DFT results

Compound & Symmetry & System & Method & Remark & Result \\
\hline
rhombohedral Na$_{2}$LiRh$_{3}$S$_{6}$ & R$\bar{3}$, rhombohedral & - & DFT-PBEsol & - & formation energy -0.84 eV/atom \\
W2Mo & C2/m & Mn substituting for W (next to 6 Mo and 2 W), 1 in 16 & DFT-HSE06 & - & density of states within about 0.4 eV of the Fermi level 0.364 states/eV per atom; spin polarisation near the Fermi level 1.41 %; net spin moment of the cell 2.66 μB; largest spin moment on one atom 3.903 μB \\
hexagonal ScCuIn & P6$_{3}$/mmc, hexagonal & - & DFT-PBEsol & - & density of states within about 0.4 eV of the Fermi level 0.699 states/eV per atom \\
tetragonal TaRh & P4/nmm, tetragonal & - & DFT-HSE06 & - & density of states within about 0.4 eV of the Fermi level 0.640 states/eV per atom \\
cubic CaLaZnIn & F$\bar{4}$3m, cubic & (110) surface, 5.3 Å thick & r2SCAN+SOC & - & work function 3.02 eV \\
trigonal manganese disulfide & P$\bar{3}$m1, trigonal & two-dimensional (2D) nanosheet, 3L & rVV10 & - & work function 5.90 eV \\
H2Cd2SO6 & C2/c & Zn substituting for Cd, 1 in 8 & DFT-HSE06 & doubtful: it includes the strain energy of another functional's geometry & substitution energy -0.39 eV \\
tetragonal Ru$_{4}$Zn$_{2}$GaGe & P4/mmm, tetragonal & neutral missing gallium atom (VGa), relative to the pure elements, supercell of 32 atoms & DFT-HSE06 & doubtful: it includes the strain energy of another functional's geometry & formation energy 4.83 eV \\